crystal  space group  method  result
NaSnP  P63mc  r²SCAN+rVV10 and r²SCAN  longitudinal piezoelectric e constant maximised over direction 0.34 C m⁻²; maximum longitudinal piezoelectric strain constant 7.7 pC/N; maximum shear piezoelectric coefficient d 16.9 pC/N; hydrostatic piezoelectric strain coefficient (magnitude) 5.9 pC/N; maximum longitudinal piezoelectric voltage coefficient 64.5 mV m/N; maximum thickness-mode electromechanical coupling coefficient k_t² 1.7 %
Ca2ZnO3  Cmc21  r2SCAN  longitudinal piezoelectric e constant maximised over direction 1.68 C m⁻²; maximum longitudinal piezoelectric strain constant 17.9 pC/N; maximum shear piezoelectric coefficient d 21.1 pC/N; hydrostatic piezoelectric strain coefficient (magnitude) 6.9 pC/N; maximum longitudinal piezoelectric voltage coefficient 115 mV m/N; maximum thickness-mode electromechanical coupling coefficient k_t² 14.7 %
Sr3Sc4O9  R3, No. 146  r2SCAN  longitudinal piezoelectric e constant maximised over direction 3.14 C m⁻²; maximum longitudinal piezoelectric strain constant 13.2 pC/N; maximum shear piezoelectric coefficient d 12.0 pC/N; hydrostatic piezoelectric strain coefficient (magnitude) 8.7 pC/N; maximum longitudinal piezoelectric voltage coefficient 23.3 mV m/N; maximum thickness-mode electromechanical coupling coefficient k_t² 6.8 %
calcium monophosphide (CaP)  P-6m2, No. 187  r2SCAN  longitudinal piezoelectric e constant maximised over direction 0.27 C m⁻²; maximum longitudinal piezoelectric strain constant 4.1 pC/N; maximum shear piezoelectric coefficient d 8.3 pC/N; hydrostatic piezoelectric strain coefficient (magnitude) 0.0 pC/N; maximum longitudinal piezoelectric voltage coefficient 45.0 mV m/N; maximum thickness-mode electromechanical coupling coefficient k_t² 0.7 %
NaB(OH)4  P212121  r2SCAN  longitudinal piezoelectric e constant maximised over direction 0.35 C m⁻²; maximum longitudinal piezoelectric strain constant 9.3 pC/N; maximum shear piezoelectric coefficient d 28.9 pC/N; hydrostatic piezoelectric strain coefficient (magnitude) 0.0 pC/N; maximum longitudinal piezoelectric voltage coefficient 172 mV m/N; maximum thickness-mode electromechanical coupling coefficient k_t² 3.9 %
BaCa2Y6O12  P-6, No. 174  r2SCAN  longitudinal piezoelectric e constant maximised over direction 0.23 C m⁻²; maximum longitudinal piezoelectric strain constant 1.7 pC/N; maximum shear piezoelectric coefficient d 3.5 pC/N; hydrostatic piezoelectric strain coefficient (magnitude) 0.0 pC/N; maximum longitudinal piezoelectric voltage coefficient 9.1 mV m/N; maximum thickness-mode electromechanical coupling coefficient k_t² 0.1 %
cadmium monosulfide (CdS)  R3m, No. 160  r²SCAN+rVV10 and r²SCAN  longitudinal piezoelectric e constant maximised over direction 0.45 C m⁻²; maximum longitudinal piezoelectric strain constant 9.5 pC/N; maximum shear piezoelectric coefficient d 15.4 pC/N; hydrostatic piezoelectric strain coefficient (magnitude) 0.2 pC/N; maximum longitudinal piezoelectric voltage coefficient 111 mV m/N; maximum thickness-mode electromechanical coupling coefficient k_t² 2.6 %
CaLaAsSe  R3m, No. 160  r²SCAN+rVV10 and r²SCAN  longitudinal piezoelectric e constant maximised over direction 0.11 C m⁻²; maximum longitudinal piezoelectric strain constant 1.1 pC/N; maximum shear piezoelectric coefficient d 2.4 pC/N; hydrostatic piezoelectric strain coefficient (magnitude) 0.5 pC/N; maximum longitudinal piezoelectric voltage coefficient 6.8 mV m/N; maximum thickness-mode electromechanical coupling coefficient k_t² 0.1 %
AuGaS2  Cc  r2SCAN  longitudinal piezoelectric e constant maximised over direction 0.44 C m⁻²; maximum longitudinal piezoelectric strain constant 6.5 pC/N; maximum shear piezoelectric coefficient d 11.7 pC/N; hydrostatic piezoelectric strain coefficient (magnitude) 5.9 pC/N; maximum longitudinal piezoelectric voltage coefficient 80.2 mV m/N; maximum thickness-mode electromechanical coupling coefficient k_t² 2.4 %
SrRhTeO6  P312, No. 149  r²SCAN and HSE06  longitudinal piezoelectric e constant maximised over direction 0.18 C m⁻²; maximum longitudinal piezoelectric strain constant 2.0 pC/N; maximum shear piezoelectric coefficient d 4.4 pC/N; hydrostatic piezoelectric strain coefficient (magnitude) 0.0 pC/N; maximum longitudinal piezoelectric voltage coefficient 19.9 mV m/N; maximum thickness-mode electromechanical coupling coefficient k_t² 0.1 %
CaMgIn4S8  R3m, No. 160  r2SCAN  longitudinal piezoelectric e constant maximised over direction 0.49 C m⁻²; maximum longitudinal piezoelectric strain constant 9.3 pC/N; maximum shear piezoelectric coefficient d 14.7 pC/N; hydrostatic piezoelectric strain coefficient (magnitude) 0.7 pC/N; maximum longitudinal piezoelectric voltage coefficient 79.1 mV m/N; maximum thickness-mode electromechanical coupling coefficient k_t² 2.2 %
Cu3VTe2Se2  Cmm2, No. 35  r2SCAN  longitudinal piezoelectric e constant maximised over direction 0.20 C m⁻²; maximum longitudinal piezoelectric strain constant 4.4 pC/N; maximum shear piezoelectric coefficient d 8.2 pC/N; hydrostatic piezoelectric strain coefficient (magnitude) 1.6 pC/N; maximum longitudinal piezoelectric voltage coefficient 52.1 mV m/N; maximum thickness-mode electromechanical coupling coefficient k_t² 0.8 %
TeSe3O9  Cc, No. 9  r2SCAN  longitudinal piezoelectric e constant maximised over direction 1.27 C m⁻²; maximum longitudinal piezoelectric strain constant 30.7 pC/N; maximum shear piezoelectric coefficient d 43.5 pC/N; hydrostatic piezoelectric strain coefficient (magnitude) 31.1 pC/N; maximum longitudinal piezoelectric voltage coefficient 261 mV m/N; maximum thickness-mode electromechanical coupling coefficient k_t² 27.3 %
Na4BeAlSi4O12Cl  I-4  r2SCAN  longitudinal piezoelectric e constant maximised over direction 0.22 C m⁻²; maximum longitudinal piezoelectric strain constant 2.7 pC/N; maximum shear piezoelectric coefficient d 5.7 pC/N; hydrostatic piezoelectric strain coefficient (magnitude) 0.0 pC/N; maximum longitudinal piezoelectric voltage coefficient 62.1 mV m/N; maximum thickness-mode electromechanical coupling coefficient k_t² 1.0 %
ZnInAlTe3Se  P1  r²SCAN+rVV10 and r²SCAN  longitudinal piezoelectric e constant maximised over direction 0.16 C m⁻²; maximum longitudinal piezoelectric strain constant 3.0 pC/N; maximum shear piezoelectric coefficient d 6.0 pC/N; hydrostatic piezoelectric strain coefficient (magnitude) 0.3 pC/N; maximum longitudinal piezoelectric voltage coefficient 31.1 mV m/N; maximum thickness-mode electromechanical coupling coefficient k_t² 0.4 %
GaAl2P3  Cc  r2SCAN  longitudinal piezoelectric e constant maximised over direction 0.05 C m⁻²; maximum longitudinal piezoelectric strain constant 0.4 pC/N; maximum shear piezoelectric coefficient d 0.6 pC/N; hydrostatic piezoelectric strain coefficient (magnitude) 0.0 pC/N; maximum longitudinal piezoelectric voltage coefficient 4.0 mV m/N; maximum thickness-mode electromechanical coupling coefficient k_t² 0.0 %
hemimorphite (Zn4Si2O7(OH)2·H2O)  -  r2SCAN  longitudinal piezoelectric e constant maximised over direction 0.67 C m⁻²; maximum longitudinal piezoelectric strain constant 8.1 pC/N; maximum shear piezoelectric coefficient d 8.4 pC/N; hydrostatic piezoelectric strain coefficient (magnitude) 3.0 pC/N; maximum longitudinal piezoelectric voltage coefficient 152 mV m/N; maximum thickness-mode electromechanical coupling coefficient k_t² 7.4 %
Zn3FeInO6  R3m  r²SCAN+U and HSE06  longitudinal piezoelectric e constant maximised over direction 0.40 C m⁻²; maximum longitudinal piezoelectric strain constant 2.4 pC/N; maximum shear piezoelectric coefficient d 3.6 pC/N; hydrostatic piezoelectric strain coefficient (magnitude) 0.6 pC/N; maximum longitudinal piezoelectric voltage coefficient 21.8 mV m/N; maximum thickness-mode electromechanical coupling coefficient k_t² 0.6 %
CuCdAlTe3  Cm, No. 8  r²SCAN+rVV10 and r²SCAN  longitudinal piezoelectric e constant maximised over direction 0.10 C m⁻²; maximum longitudinal piezoelectric strain constant 1.6 pC/N; maximum shear piezoelectric coefficient d 2.4 pC/N; hydrostatic piezoelectric strain coefficient (magnitude) 0.5 pC/N; maximum longitudinal piezoelectric voltage coefficient 17.1 mV m/N; maximum thickness-mode electromechanical coupling coefficient k_t² 0.1 %
MgH4C4O6  I222, No. 23  r2SCAN  longitudinal piezoelectric e constant maximised over direction 0.03 C m⁻²; maximum longitudinal piezoelectric strain constant 0.4 pC/N; maximum shear piezoelectric coefficient d 3.7 pC/N; hydrostatic piezoelectric strain coefficient (magnitude) 0.0 pC/N; maximum longitudinal piezoelectric voltage coefficient 11.5 mV m/N; maximum thickness-mode electromechanical coupling coefficient k_t² 0.0 %
BaFe2O4  Cmc21  r²SCAN+U and HSE06  longitudinal piezoelectric e constant maximised over direction 0.67 C m⁻²; maximum longitudinal piezoelectric strain constant 8.6 pC/N; maximum shear piezoelectric coefficient d 10.2 pC/N; hydrostatic piezoelectric strain coefficient (magnitude) 3.6 pC/N; maximum longitudinal piezoelectric voltage coefficient 80.9 mV m/N; maximum thickness-mode electromechanical coupling coefficient k_t² 3.7 %
ScAs3O9  Cc  r2SCAN  longitudinal piezoelectric e constant maximised over direction 0.20 C m⁻²; maximum longitudinal piezoelectric strain constant 3.3 pC/N; maximum shear piezoelectric coefficient d 6.3 pC/N; hydrostatic piezoelectric strain coefficient (magnitude) 2.6 pC/N; maximum longitudinal piezoelectric voltage coefficient 49.3 mV m/N; maximum thickness-mode electromechanical coupling coefficient k_t² 0.7 %
molybdic anhydride (MoO3)  Pna21, No. 33  r2SCAN  longitudinal piezoelectric e constant maximised over direction 2.86 C m⁻²; maximum longitudinal piezoelectric strain constant 21.9 pC/N; maximum thickness-mode electromechanical coupling coefficient k_t² 4.3 %; maximum squared thickness-shear coupling factor 10.2 %; highest e_31,f under substrate clamping 2.46 C m⁻²; maximum piezoelectric energy-harvesting figure of merit (FOM) 5.2 GPa
Ag2MgSiTe4  I-42m, No. 121  r²SCAN+rVV10 and r²SCAN  longitudinal piezoelectric e constant maximised over direction 0.12 C m⁻²; maximum longitudinal piezoelectric strain constant 3.3 pC/N; maximum shear piezoelectric coefficient d 7.8 pC/N; hydrostatic piezoelectric strain coefficient (magnitude) 0.0 pC/N; maximum longitudinal piezoelectric voltage coefficient 38.1 mV m/N; maximum thickness-mode electromechanical coupling coefficient k_t² 0.2 %
ordered BeTe0.75Se0.25  P-4m2, No. 115  r2SCAN  longitudinal piezoelectric e constant maximised over direction 0.31 C m⁻²; maximum longitudinal piezoelectric strain constant 2.8 pC/N; maximum shear piezoelectric coefficient d 5.0 pC/N; hydrostatic piezoelectric strain coefficient (magnitude) 0.0 pC/N; maximum longitudinal piezoelectric voltage coefficient 38.2 mV m/N; maximum thickness-mode electromechanical coupling coefficient k_t² 1.0 %
strontium zinc oxysulfide (SrZnOS)  P63mc, No. 186  r2SCAN  longitudinal piezoelectric e constant maximised over direction 0.44 C m⁻²; maximum longitudinal piezoelectric strain constant 8.2 pC/N; maximum shear piezoelectric coefficient d 12.7 pC/N; hydrostatic piezoelectric strain coefficient (magnitude) 1.1 pC/N; maximum longitudinal piezoelectric voltage coefficient 94.4 mV m/N; maximum thickness-mode electromechanical coupling coefficient k_t² 1.8 %
BaPdO3  P63cm  r2SCAN  longitudinal piezoelectric e constant maximised over direction 0.63 C m⁻²; maximum longitudinal piezoelectric strain constant 2.6 pC/N; maximum shear piezoelectric coefficient d 2.0 pC/N; hydrostatic piezoelectric strain coefficient (magnitude) 4.7 pC/N; maximum longitudinal piezoelectric voltage coefficient 14.7 mV m/N; maximum thickness-mode electromechanical coupling coefficient k_t² 1.0 %
CdGeAsP  Cc, No. 9  r2SCAN  longitudinal piezoelectric e constant maximised over direction 0.08 C m⁻²; maximum longitudinal piezoelectric strain constant 0.8 pC/N; maximum shear piezoelectric coefficient d 3.1 pC/N; hydrostatic piezoelectric strain coefficient (magnitude) 0.5 pC/N; maximum longitudinal piezoelectric voltage coefficient 5.9 mV m/N; maximum thickness-mode electromechanical coupling coefficient k_t² 0.0 %
Ag2SiTe2Se  Cmc21  r²SCAN+rVV10 and r²SCAN  longitudinal piezoelectric e constant maximised over direction 0.19 C m⁻²; maximum longitudinal piezoelectric strain constant 3.8 pC/N; maximum shear piezoelectric coefficient d 9.0 pC/N; hydrostatic piezoelectric strain coefficient (magnitude) 2.4 pC/N; maximum longitudinal piezoelectric voltage coefficient 34.7 mV m/N; maximum thickness-mode electromechanical coupling coefficient k_t² 0.4 %
Ta2Ru3Sn2  R3m, No. 160  r2SCAN  longitudinal piezoelectric e constant maximised over direction 1.24 C m⁻²; maximum longitudinal piezoelectric strain constant 6.1 pC/N; maximum shear piezoelectric coefficient d 11.6 pC/N; hydrostatic piezoelectric strain coefficient (magnitude) 0.1 pC/N; maximum longitudinal piezoelectric voltage coefficient 13.4 mV m/N; maximum thickness-mode electromechanical coupling coefficient k_t² 1.0 %
GeO2  Ima2  r2SCAN  longitudinal piezoelectric e constant maximised over direction 0.29 C m⁻²; maximum longitudinal piezoelectric strain constant 8.1 pC/N; maximum shear piezoelectric coefficient d 10.7 pC/N; maximum longitudinal piezoelectric voltage coefficient 194 mV m/N; maximum thickness-mode electromechanical coupling coefficient k_t² 4.9 %; maximum squared thickness-shear coupling factor 7.7 %
AgZn2GaTe4  I-42m, No. 121  r²SCAN+rVV10 and r²SCAN  longitudinal piezoelectric e constant maximised over direction 0.04 C m⁻²; maximum longitudinal piezoelectric strain constant 0.7 pC/N; maximum shear piezoelectric coefficient d 2.5 pC/N; hydrostatic piezoelectric strain coefficient (magnitude) 0.0 pC/N; maximum longitudinal piezoelectric voltage coefficient 7.5 mV m/N; maximum thickness-mode electromechanical coupling coefficient k_t² 0.0 %